GaNi₂As in Pmn2₁, (010) surface, 10.9 Å film
functional: r2SCAN
surface energy σ: 1.93 J m-2

Cs₂Rb₂Se₃S₃ in Cm, (010) surface, 11.9 Å film
functional: LDA
remark: doubtful: it includes the strain energy of another functional's geometry
surface energy σ: 0.30 J m-2

γ-SnF₂, (001) surface, 8.2 Å film
functional: LDA
remark: doubtful: it includes the strain energy of another functional's geometry
surface energy σ: 0.19 J m-2

α-Fe, (110) surface, 9.8 Å film
functional: PBEsol
surface energy σ: 2.93 J m-2
observed: Fe (bcc, Im-3m): mean surface energy 2.1 J/m²

InS in Pnnm, (010) surface, 5.3 Å film
functional: PBE+D3
remark: doubtful: it includes the strain energy of another functional's geometry
surface energy σ: 0.81 J m-2

AlMoTiC in P3̄m1, (112̄0) surface, 4.5 Å film
functional: PET-MAD-S 1.6 (machine-learned potential)
surface energy σ: 2.63 J m-2

ZrHfC₂ in P4/mmm, (110) surface, 9.3 Å film
functional: PBE
remark: doubtful: it includes the strain energy of another functional's geometry
surface energy σ: 1.67 J m-2

InSn in C2/m, (010) surface, 4.9 Å film
functional: SevenNet-l3i5 (machine-learned potential)
surface energy σ: 0.30 J m-2

CrSi2-type TaGe₂, (0001) surface, 6.8 Å film
functional: optB88-vdW
remark: doubtful: it includes the strain energy of another functional's geometry
surface energy σ: 1.79 J m-2

WGeSi in P4/mmm, (110) surface, 4.6 Å film
functional: PBE
remark: doubtful: it includes the strain energy of another functional's geometry
surface energy σ: 1.78 J m-2

Mo₂W in Cmcm, (001) surface, 4.4 Å film
functional: r2SCAN
remark: doubtful: it includes the strain energy of another functional's geometry
surface energy σ: 3.07 J m-2

AlCaAs in P3m1, (112̄0) surface, 9.9 Å film
functional: PET-MAD-S 1.6 (machine-learned potential)
surface energy σ: 0.80 J m-2

MnCdTe₂ in Pmn2₁, (100) surface, 4.6 Å film
functional: PBE+U
remark: not the ground state; doubtful: it includes the strain energy of another functional's geometry
surface energy σ: 0.21 J m-2

Al₄MoTi in C2/m, (001) surface, 18.1 Å film
functional: PET-OMAD-S (machine-learned potential)
surface energy σ: 1.76 J m-2

BaTe₃ in P4̄2₁m, (100) surface, 7.9 Å film
functional: PBEsol
surface energy σ: 0.24 J m-2

B₃N₂P in P3m1, (112̄0) surface, 4.1 Å film
functional: r2SCAN
remark: doubtful: it includes the strain energy of another functional's geometry
surface energy σ: 1.09 J m-2

CdSnTe₂ in R3̄m, (112̄0) surface, 8.7 Å film
functional: optB88-vdW
remark: doubtful: it includes the strain energy of another functional's geometry
surface energy σ: 0.35 J m-2

Zn₂Mg₃O₅ in C2/m, (100) surface, 8.7 Å film
functional: LDA
remark: doubtful: it includes the strain energy of another functional's geometry
surface energy σ: 3.11 J m-2

RuNiGe2 in Pmn21, (100) surface, 6.3 Å film
functional: PET-OMat-S (machine-learned potential)
surface energy σ: 1.41 J m-2

tetragonal WO₃ in P4/ncc, (100) surface, 5.2 Å film
functional: r2SCAN
surface energy σ: 0.91 J m-2

Cu₂O in Pn3̄m, (111) surface, 4.9 Å film
functional: PBEsol
surface energy σ: 0.92 J m-2

AlInCO in P3m1, (112̄0) surface, 8.5 Å film
functional: PBE
remark: doubtful: it includes the strain energy of another functional's geometry
surface energy σ: 1.06 J m-2

TaZr₂C₃ in P3̄m1, (101̄0) surface, 8.4 Å film
functional: r2SCAN
surface energy σ: 3.48 J m-2

Al₃InCu₂ in Fmm2, (110) surface, 6.5 Å film
functional: PBEsol
surface energy σ: 1.07 J m-2